Simulation summary

When the second intermediate along the pathway by which HF breaks the Al–As bond of Al(OH)$_2$(H$_2$O)-AsH$_2$ (a cluster representing AlAs) in water (3 further explicit waters, etchant at 1 mol/L, a path on which the metal first binds the new group; at this point: with the bond whole and a new group other than water on the metal) is calculated with B3LYP-D4/C-PCM, the Al-As distance (bond to the leaving group) is 2.649 Å, the Al-F distance (new bond) is 1.765 Å and the angle between the new bond and the bond to the leaving group is 84 degrees.